Computed values

The recoil ejection of Cl from the surface of (100) face of silicon, 2×1 reconstructed and covered with one hydrogen per dimer atom, after gaining 1.7 HCl units per square nanometer (T = 0 K, cell area A = 1.18 nm², outward recoil ⊥ surface, outermost Cl bound to 1 surface Si) was studied in DFT-r2SCAN (remark: this method missed its lab check on differences between elements' cohesive energies), where its energy cost of removing a neutral chlorine atom with all atomic positions fixed equals 4.10 eV.